[r²SCAN+rVV10] AlN(101̄0) clean surface, reaction H2O(g) → OH* + H* (dissociative adsorption; OH goes to the Al atom and H to the N atom) at two top atoms that surface each other across a trough (bare Al and bare N), lateral cell area of 1.23 nm²: r(O-Al), bond formed, in the product geometry = 1.75 Å, r(H-N), bond formed, in the product geometry = 1.03 Å
[r²SCAN+rVV10] bare (0001) surface of α-Al₂O₃, ligand transfer O* + Hacac → O-H* + acac*, which hands acac to a top Al atom (originally bonded to 3 O), A = 1.37 nm² per surface cell: r(O–Al) for the newly formed bond, product = 1.81 Å, r(H–O) for the newly formed bond, product = 0.98 Å